DFT results

Calculations on Cd3ZnO4 [P-43m, no. 215] with PBEsol yield an atomic volume of 15.1 Å³ per atom.
With r2SCAN, we obtain for Zr2CaTeO8 [Cmmm, no. 65] (+1.5% biaxial strain in the (001) plane) a wavenumber of the lowest-lying optical phonon at the Brillouin zone centre (negative if imaginary) of 101.5 cm-1.
Calculations on WZrSSe3 [P3m1, no. 156] with r²SCAN+rVV10 yield a density of electronic states g(E) within roughly 0.2 eV on either side of the Fermi level of 0.303 states/eV per atom.
With PBEsol, we obtain for RbBC [P6_3/mmc, no. 194] (remark: without LO-TO splitting) a top zone-centre optical mode of 795 cm-1.